Task: estimate the rev-vdW-DF2 result for the conversion of one adsorbed H2O2 to 2 adsorbed OH species on the rhodium (111) surface precovered by PF3 at an areal density of 3.0 per nm² (supercell area of 1.01 nm²).
Answer: O-O distance in the transition state (breaking bond) 1.56 Å, magnitude of the transition state's imaginary frequency (rigid slab) 313 cm-1, net Bader charge on the adsorbate in the transition state -0.03 e and zero-point correction to the forward barrier -0.03 eV